Calculations on the reaction Ge-O + H2O → Ge-OH + H-O of one molecule with one Ge-O bond in GeO2 in non-crystalline form (at one 1.76 Å bond picked as typical, with the attacked Ge bonded to 4 O, and the leaving O to 2 Ge at an angle of 126° to the bond, with the molecule beside it, before it reacts) with r2SCAN+rVV10 (remark: a learned potential made the glass; other bonds change too) yield a Ge–O distance for the scissile bond (attacked to departing atom) of 1.76 angstrom, a Ge···O separation of the attacked centre and the guest molecule's O of 3.96 angstrom, a distance between the O of the molecule and the transferred H of 0.98 angstrom and a distance between the leaving O and the transferred H of 4.94 angstrom.